Calculations on the neutral V$_{\mathrm{Y}}$ defect in La$_{3}$Y$_{3}$ScSe$_{8}$ in #166 (supercell size: 30 atoms) with HSEsol yield a mean density of states in a window of roughly ±0.4 eV centred on E$_{F}$ of 0.321 states/eV per atom.
With DFT (r2SCAN), we obtain for the (10-10) surface of Ag5Cu4 in P31m (4.1 Å film) an E$_{surf}$ of 1.21 J/m^2.
With DFT (r2SCAN), we obtain for a (100) film of Hf4Se (about 8 Å thick, with Sn for the outermost Hf) a mean density of states in a window of roughly ±0.2 eV centred on E$_{F}$ of 0.937 states/eV per atom.
With DFT (PBEsol), we obtain for a (110) slab of Ti$_{4}$FeRh in #123 (6.4 Å thick layer) an E$_{surf}$ of 2.27 J/m^2.
Calculations on the Cd$_{\mathrm{Ru}}$ defect in Heusler NbRu$_{2}$Al (1 of 16 replaced) with DFT (PBEsol) yield a mean density of states in a window of roughly ±0.4 eV centred on E$_{F}$ of 0.219 states/eV per atom.
With HISS, we obtain for the (110) surface of Fe2PtPd in P4/mmm (5.7 Å film) (remark: doubtful: the run may have ended in a false, metastable or unconverged electronic or spin state) a workfunction of 4.61 eV.
Calculations on SnZrBr$_{6}$ in #12 with HSE06+D3 yield a volume per atom of 34.6 Å^3/atom.
Calculations on the Ge$_{\mathrm{In}}$ defect in InAlSe$_{3}$ in #9 (1 of 6 replaced) with DFT (LDA) (remark: doubtful) yield a cell spin magnetic moment of 0.356 Bohr magnetons and a maximum site-projected spin moment of 0.061 Bohr magnetons.